Calculated properties

TiW (R3), neutral Ti vacancy (12-fold site), 32-atom cell, W-rich
functional: GGA-PBEsol
E_form: 2.83 eV

gamma-Mg2SiO4
functional: DD-RSH-CAM
calculated widest DOS gap near the Fermi level E_F: 9.388 eV
calculated HOMO-LUMO gap: 9.388 eV
lab value: Mg2SiO4 (forsterite, Pnma): optical gap 7.5 eV (single crystal, onset of absorption, possibly excitonic, band gap may be higher, optical transmission)

Al4Au3Ca2Si2 (#65)
functional: r²SCAN
unit cell dimension a: 4.123 Å
unit-cell parameter b: 24.45 Å
unit cell dimension c: 4.263 Å
crystallographic density D_x: 6.454 g/cc
average distance from each atom to its closest neighbor: 2.635 Å
closest atom–atom distance: 2.408 Å

FeZr6As2 (#189)
functional: mBEEF
volume per atom: 19.0 A^3/atom

Fe5Cr4 (#139)
functional: r²SCAN+rVV10
electronic density of states near the Fermi level (within about 0.4 eV): 0.650 states/eV per atom
spin polarization ratio near the Fermi energy: 21.03 %
largest on-site spin moment: 2.569 Bohr magnetons

CaRa2SeO6 (#225), neutral missing Ra atom, 40-atom simulation cell
functional: r²SCAN
net spin magnetization integrated over the cell: 2 Bohr magnetons
largest on-site spin moment: 0.086 Bohr magnetons

Ca3ScNBiSb (#15)
functional: optB88-vdW
remark: doubtful: it includes the strain energy of another functional's geometry
E_form: -1.37 eV per atom

SrAuP (P-6m2)
functional: HSE03
electronic density of states near the Fermi level (within about 0.4 eV): 0.184 states/eV per atom